DFT results

Q: What does LAK on r²SCAN geometries give for anatase TiO2 (I41/amd) with W/(W+Ti) = 6.25% (1.8×10²¹ cm⁻³) (periodically repeated neutral dopants, lattice constants fixed at the undoped r2SCAN values, no SOC) (remark: not checked against measurements)?
A: The εF − εc for the undoped host with a jellium background at matched electron concentration is 0.604 eV.

Q: What does r²SCAN give for diffusion of the pair of substitutional Si and a vacancy on Rh sites along the Σ5 (310)[001] symmetric tilt grain boundary in CsCl-type RhAl (remark: not checked against measurements)?
A: The [001] migration barrier is 1.67 eV.

Q: What does r²SCAN+rVV10 give for a neutral O atom on P's site in H-covered 2×2 GaP(001) surface (dimers with one H each, 1.18 nm² simulation cell) (remark: includes a rearrangement of the surface)?
A: The average O–host bond length for O in the third atomic layer is 2.08 Å and the mean length of the O atom's bonds to the host (in the seventh atomic layer) is 2.12 Å.

Task: estimate the DD-r²SCAN result for the (Ta(Hf)–H(i)) defect complex in orthorhombic hafnium oxide (HfO2) (Pca21, orthorhombic) (lowest-energy structure taken separately for each charge) (remark: the supercell may bias an open shell's anisotropy; not checked against measurements).
Answer: linear strain dependence of the formation energy under in-plane biaxial tension on (001), defect charge -1, Fermi level pinned at the valence band edge 49 meV/% and dE_f/dε (uniaxial stress ∥ [100], tensile ε > 0, q = -1, EF = E_VBM) 44 meV/%

Task: estimate the LAK on r²SCAN geometries result for an O atom (bonded to 2 In, 1 Ga and 1 Zn; 2.83 Å from the defect) at interstitial H (charge -1; as a hydroxyl; nearest metals In at 2.6 Å, Zn at 2.6 Å, In at 2.7 Å, Ga at 2.8 Å and Ga at 3.0 Å) in amorphous In-Ga-Zn oxide (In:Ga:Zn = 3:2:1) (remark: such values missed their lab check; a learned potential made the glass; it may ionize in a larger cell; metals trap two of the electrons, and in HSE06 such forms are almost never as stable as charge +1).
Answer: ¹⁷O quadrupolar coupling constant C_Q -2.19 MHz

Task: estimate the DD-r²SCAN result for Cd on Ga's site next to interstitial H in zinc-blende GaP (F-43m) (in its lowest form at each charge) (remark: not checked against measurements).
Answer: V_rel (q = 0) 17.6 Å^3, slope of the defect formation energy versus biaxial strain in the (001) plane (tensile positive) for charge state 0 -114 meV/%, dE_f/dε for uniaxial stress ∥ [110] (ε > 0 in tension, q = 0, min. over orientations) -58 meV/% and maximum ∂E_form/∂ε over orientations, uniaxial tension along [110] with lateral relaxation, charge state 0 -54 meV/%

Task: estimate the r²SCAN result for a Zn atom (bonded to 4 O at 1.95 to 2.00 Å) in gallium zinc oxide (amorphous, 1 Ga per 5 Zn) (quenched, defect-free, sample ID 6) (remark: such values missed their lab check; a learned potential made the glass).
Answer: electric quadrupole interaction constant C_Q(⁶⁷Zn) 16.2 MHz and EFG asymmetry parameter η 0.24

Task: estimate the r²SCAN on r²SCAN+rVV10 geometries result for intact adsorbed InCl3 on adsorbate-free Cu(111) (surface coverage 1.14 nm⁻²) (remark: at best metastable, as a reacted form is lower).
Answer: work function after adsorption 5.34 eV

Q: What does harmonic transition-state theory on rev-vdW-DF2 give for Cl transfer to the surface (AlCl3* → AlCl2* + Cl*) on the Al-terminated Al3Ta(110) slab with a preadsorbed I layer of 5.7 atoms nm⁻² (slab area 1.4 × 10⁻¹⁴ cm² per cell) (remark: this method missed its lab check on clean surfaces' barriers; any barrier to entering the layer is left out; may be too fast, as any rise to the separated fragments isn't counted)?
A: The log10(reaction probability per collision from the gas) at 300 °C, site blocking by the layer ignored is -0.4.

Q: What does r²SCAN+rVV10//rev-vdW-DF2 give for the step RuOF4* + Al* → RuOF3* + AlF* on Ru(0001) with a preadsorbed Al coverage of 13.8 nm⁻² (slab area 1.02 × 10⁻¹⁴ cm² per cell) (remark: the same calculation in rev-vdW-DF2 missed its lab check on clean surfaces' barriers; an adsorbed state may be short-lived; it may split as it lands; the surface itself rearranges; the barrier may be too high, as the path starts above the reactants' lowest state; the barrier may be too low, as DFT didn't follow the whole path)?
A: The barrier height from the separately adsorbed reactants is 2.10 eV.

Q: What does LAK on r²SCAN geometries give for an O atom (neighbours Ga at 1.90 Å (which has 3 O), In at 2.16 Å (6 O), In at 2.20 Å (5 O); 4.43 Å from the defect) at an O vacancy holding one H (charge 0; as H on metal; the missing O was bonded to 1 In and 2 Ga; nearest metals Ga at 1.8 Å, In at 2.1 Å, Ga at 2.8 Å, In at 3.5 Å and Ga at 3.7 Å) in indium gallium oxide (amorphous, 1 In per 1 Ga) (remark: not checked against measurements; a learned potential made the glass; it may ionize in a larger cell; this form is never the stable one in HSE06)?
A: The isotropic hyperfine interaction constant of the ¹⁷O nucleus is -63.8 MHz, the smallest-magnitude principal value of the ¹⁷O hyperfine tensor is -52.1 MHz, the oxygen-17 principal hyperfine parameter A of intermediate magnitude is -52.3 MHz and the principal ¹⁷O HFCC (largest in magnitude) is -87.0 MHz.

Task: estimate the r²SCAN result for a Ga atom (bonded to 4 O; 3.49 Å from the defect) at an O vacancy holding one H (charge -1; as H on metal; the missing O was bonded to 1 In, 1 Ga and 1 Zn; nearest metals Ga at 1.8 Å, Zn at 2.1 Å, In at 2.6 Å, Zn at 3.0 Å and Ga at 3.2 Å) in amorphous mixed oxide of indium, gallium and zinc in the atomic proportions 1:2:1 (remark: not checked against measurements; a learned potential made the glass; it may ionize in a larger cell; metals trap two of the electrons, and in HSE06 such forms are almost never as stable as charge +1; without the cell's charged background, about 0.2 eV higher per unit of positive charge; with the core hole its sign may differ).
Answer: Ga 1s BE shift (initial state only) vs. mean Ga BE of the defect-free film -0.18 eV and initial-state Ga 1s core-level binding energy shift relative to the same atom in the defect-free structure -0.01 eV